{"compound": "TlCoO₃", "space_group": "Pnma, #62", "method": "r2SCAN+U", "crystallographic density D_x [g/cc]": 10.00}
{"compound": "ScFe", "space_group": "Pm-3m, #221", "method": "r2SCAN", "crystallographic density D_x [g/cc]": 4.92, "signed distance to the hull of all other phases (positive above) [meV per atom]": 237, "cohesion energy [eV/atom]": 4.23, "density of states at the Fermi level [per eV per atom]": 1.45}
{"compound": "MgAlSbTe", "space_group": "Pmn2₁, #31", "method": "r2SCAN+rVV10", "crystallographic density D_x [g/cc]": 4.00, "cohesion energy [eV/atom]": 3.32}
{"compound": "PbInSeI", "space_group": "P21/m", "method": "r2SCAN+rVV10", "crystallographic density D_x [g/cc]": 6.74, "signed distance to the hull of all other phases (positive above) [meV per atom]": 33, "cohesion energy [eV/atom]": 3.03}
{"compound": "Nb₆PtPb", "space_group": "F4₁32, #210", "method": "r2SCAN", "crystallographic density D_x [g/cc]": 10.97, "signed distance to the hull of all other phases (positive above) [meV per atom]": 67, "cohesion energy [eV/atom]": 6.07, "density of states at the Fermi level [per eV per atom]": 1.08}
{"compound": "AlSbSe", "space_group": "Pm, #6", "method": "r2SCAN+rVV10", "crystallographic density D_x [g/cc]": 4.29, "signed distance to the hull of all other phases (positive above) [meV per atom]": 51, "cohesion energy [eV/atom]": 3.64}
{"compound": "YCu₃Sc₂S₆", "space_group": "P2/m, #10", "method": "r2SCAN", "crystallographic density D_x [g/cc]": 4.11, "signed distance to the hull of all other phases (positive above) [meV per atom]": 14, "cohesion energy [eV/atom]": 4.98}
{"compound": "KCaCrO₄F", "space_group": "Pna2₁, #33", "method": "r2SCAN", "crystallographic density D_x [g/cc]": 2.41, "signed distance to the hull of all other phases (positive above) [meV per atom]": 51, "cohesion energy [eV/atom]": 4.97}
{"compound": "Li₂Ge₄S₉", "space_group": "Imm2, #44", "method": "r2SCAN+D4", "crystallographic density D_x [g/cc]": 3.01, "signed distance to the hull of all other phases (positive above) [meV per atom]": 29}
{"compound": "CuGeSi3As3", "space_group": "Cm", "method": "r2SCAN", "crystallographic density D_x [g/cc]": 4.45, "cohesion energy [eV/atom]": 3.83, "density of states at the Fermi level [per eV per atom]": 0.009}
{"compound": "Ag₂HgBr₄", "space_group": "Cmmm, #65", "method": "r2SCAN+rVV10", "crystallographic density D_x [g/cc]": 6.56, "signed distance to the hull of all other phases (positive above) [meV per atom]": 9, "cohesion energy [eV/atom]": 2.33}
{"compound": "TlMoF₄", "space_group": "P2₁/c, #14", "method": "r2SCAN", "crystallographic density D_x [g/cc]": 6.17, "signed distance to the hull of all other phases (positive above) [meV per atom]": 25, "cohesion energy [eV/atom]": 4.27}
{"compound": "CuRe2O6", "space_group": "Immm", "method": "r2SCAN", "crystallographic density D_x [g/cc]": 8.80, "signed distance to the hull of all other phases (positive above) [meV per atom]": 97, "cohesion energy [eV/atom]": 5.47}
{"compound": "GeAs₂", "space_group": "P-42₁m, #113", "method": "r2SCAN", "crystallographic density D_x [g/cc]": 4.89, "signed distance to the hull of all other phases (positive above) [meV per atom]": 22, "cohesion energy [eV/atom]": 3.25}
{"compound": "Pd₃PtAl₄", "space_group": "I4/mmm, #139", "method": "r2SCAN", "crystallographic density D_x [g/cc]": 9.06, "signed distance to the hull of all other phases (positive above) [meV per atom]": 53, "cohesion energy [eV/atom]": 4.97, "density of states at the Fermi level [per eV per atom]": 0.30}
{"compound": "NaThSb₂", "space_group": "Pbcm, #57", "method": "optB86b-vdW", "crystallographic density D_x [g/cc]": 7.32, "signed distance to the hull of all other phases (positive above) [meV per atom]": 179, "density of states at the Fermi level [per eV per atom]": 0.40}
{"compound": "Si₃As₄", "space_group": "I-42m, #121", "method": "r2SCAN+rVV10", "crystallographic density D_x [g/cc]": 4.23, "signed distance to the hull of all other phases (positive above) [meV per atom]": 53, "cohesion energy [eV/atom]": 3.87}
{"compound": "Sr₃CaSc₃In₄GaO₁₆", "space_group": "Pm, #6", "method": "r2SCAN", "crystallographic density D_x [g/cc]": 5.79, "signed distance to the hull of all other phases (positive above) [meV per atom]": 34, "cohesion energy [eV/atom]": 5.52}
{"compound": "InGaN₂", "space_group": "Pna2₁, #33", "method": "r2SCAN", "crystallographic density D_x [g/cc]": 6.63, "signed distance to the hull of all other phases (positive above) [meV per atom]": 16, "cohesion energy [eV/atom]": 4.06}
{"compound": "Pt2TlBi3", "space_group": "P-3m1", "method": "r2SCAN+rVV10", "crystallographic density D_x [g/cc]": 13.01, "signed distance to the hull of all other phases (positive above) [meV per atom]": 66, "cohesion energy [eV/atom]": 3.88, "density of states at the Fermi level [per eV per atom]": 0.512}
{"compound": "CsCaInS₃", "space_group": "Pnma, #62", "method": "vdW-DF3-opt2", "crystallographic density D_x [g/cc]": 3.74, "signed distance to the hull of all other phases (positive above) [meV per atom]": 54}
{"compound": "SrBe₃O₄", "space_group": "P-62c, #190", "method": "r2SCAN", "crystallographic density D_x [g/cc]": 3.65, "signed distance to the hull of all other phases (positive above) [meV per atom]": -10, "cohesion energy [eV/atom]": 6.06}
{"compound": "Ca₂TeF₂", "space_group": "P-3m1, #164", "method": "r2SCAN", "crystallographic density D_x [g/cc]": 3.91, "signed distance to the hull of all other phases (positive above) [meV per atom]": 133, "cohesion energy [eV/atom]": 4.82}
{"compound": "CsHgCl3", "space_group": "Pnma", "method": "r2SCAN", "crystallographic density D_x [g/cc]": 4.18, "signed distance to the hull of all other phases (positive above) [meV per atom]": 63, "cohesion energy [eV/atom]": 2.39}
{"compound": "Zn₂Ga₃", "space_group": "I4/mmm, #139", "method": "vdW-DF-cx", "crystallographic density D_x [g/cc]": 6.85, "signed distance to the hull of all other phases (positive above) [meV per atom]": 41, "density of states at the Fermi level [per eV per atom]": 0.36}
{"compound": "chalcopyrite CuGaS₂", "space_group": "I-42d, #122", "method": "r2SCAN", "crystallographic density D_x [g/cc]": 4.41, "signed distance to the hull of all other phases (positive above) [meV per atom]": -68, "cohesion energy [eV/atom]": 3.87, "expt.": "density 4.36 g/cm³ (gallite)"}
{"compound": "Nd2Cd5S8", "space_group": "P2/m", "method": "r2SCAN", "crystallographic density D_x [g/cc]": 4.69, "signed distance to the hull of all other phases (positive above) [meV per atom]": 103}
{"compound": "LiDy₄MgHfTaO₁₂", "space_group": "P-1, #2", "method": "r2SCAN+rVV10", "crystallographic density D_x [g/cc]": 8.69, "signed distance to the hull of all other phases (positive above) [meV per atom]": 27}
{"compound": "Bi₂ZnO₆", "space_group": "P4₂/mnm, #136", "method": "r2SCAN", "crystallographic density D_x [g/cc]": 8.35, "signed distance to the hull of all other phases (positive above) [meV per atom]": 48, "cohesion energy [eV/atom]": 3.62}
{"compound": "Y₂Cu₂O₅", "space_group": "Pmmn, #59", "method": "r2SCAN+U", "crystallographic density D_x [g/cc]": 5.12, "signed distance to the hull of all other phases (positive above) [meV per atom]": 55}
{"compound": "LuVWO₆", "space_group": "Pna2₁, #33", "method": "r2SCAN+U", "crystallographic density D_x [g/cc]": 8.23, "signed distance to the hull of all other phases (positive above) [meV per atom]": -7}
{"compound": "Cs₂Ni₂W₃O₁₂", "space_group": "C2/m, #12", "method": "r2SCAN+U", "crystallographic density D_x [g/cc]": 6.31, "signed distance to the hull of all other phases (positive above) [meV per atom]": 116}